formula  space group  system  functional  remark  result
4H-SiC  P63mc  P on C's site next to Ti on Si's site, 4H polytype, charge 0, spin 1/2, on the quasi-cubic site of C and the quasi-cubic site of Si, about Cs symmetry, nucleus: Si with 4 C at 1.83 to 1.90 Å, 3.23 Å from the atom with the most spin, mean of 2 alike  DD-PBE0 on HSE06 geometries  not fully relaxed  spin density integrated over the atom's Voronoi cell 0.007 electrons
α-cristobalite SiO2 cut along the (101) plane and hydroxylated to 4.9 Q³ Si–OH groups per nm²  -  etch step (*CH2)(*O)2SiF + CH3F(g) → (*CH2)(*O)SiF2 + *OCH3 (CH3F breaking the Si-O back bond; CH2 in place of one of the site's O neighbours), 1.63 nm² surface cell  HSE06-D3(BJ)//r2SCAN+rVV10  r2SCAN+rVV10 missed its lab check on barriers; a lower path may exist  activation energy from the adsorbed state 3.62 eV; barrier height relative to the separated reactants 3.22 eV; energy barrier for the reverse reaction 2.27 eV